1. Br2ClGa (P1), fixed InClBr2 cell: r2SCAN+D3(BJ) (remark: without LO-TO splitting) top zone-centre optical mode 265 cm^-1
2. YPd2Al (P63/mmc), at 6 GPa: HSE06 average volume per atom 18 Å3/atom